* Mn2ZnAl [P4/mmm, no. 123]: DFT (PBE) magnetic moment 1.3 μB per atom